With optB88-vdW//rev-vdW-DF2, we obtain for the elementary step CH3OH* + F* → CH3O* + HF* on Rh(111) (remark: not checked against measurements) a reaction energy for separately adsorbed reactants and products of 0.05 eV.
With rev-vdW-DF2//r²SCAN+rVV10, we obtain for the reaction SiH2* → SiH* + H* (decomposition of an adsorbed fragment; the group's H moves to a surface Si atom that is bonded to its site) bridging neighbouring atoms of two dimers in one row (Si and Si) on otherwise clean Si(001)-2×1, strained by +3.0% in its plane (2.51 nm² cell) (remark: not checked against measurements; a bare dimer is flat rather than buckled in some state; a structure isn't fully relaxed; its electronic state is in doubt; on this stretched face a flat dimer may be lower; the reference surface isn't in its lowest form) an energy of reaction to the product, lowest-energy site found of 0.02 eV.